Computed values

At the r²SCAN level, Cu diffusing interstitially in Hf (space group P6<sub>3</sub>/mmc, No. 194) (remark: not checked against measurements; a lower path may be missing) shows a solution energy at the highest saddle (against bulk Cu) of 2.61 eV.
According to r²SCAN, Co diffusing interstitially in Zr (space group P6<sub>3</sub>/mmc, No. 194) (remark: not checked against measurements; a lower path may be missing) has a solution energy at the highest saddle (against bulk Co) of 1.24 eV.
At the r²SCAN level, Al migration by the interstitial mechanism in ZrB2 (space group P6/mmm) (remark: not checked against measurements; may not be converged with the cell's size; a lower path may be missing) shows a solution energy at the highest saddle (against bulk Al) of 12.38 eV.
According to optB86b-vdW on r²SCAN geometries, Li diffusing interstitially in Ti<sub>2</sub>N (space group P4<sub>2</sub>/mnm, No. 136) (remark: not checked against measurements) has a solution energy at the highest saddle (against bulk Li) of 3.40 eV.